{"formula": "La3In2", "sg": "Immm", "case": "-1.2% (010) biaxial strain", "xc": "r2SCAN", "remark": "without LO-TO splitting", "maximum zone-center phonon frequency (no LO-TO splitting) [cm⁻¹]": 150}
{"formula": "CuPS", "sg": "Pmn2_1", "xc": "MACE-MPA-0 (machine-learned potential)", "lowest zone-center optical phonon frequency (negative if imaginary) [cm⁻¹]": 83.78}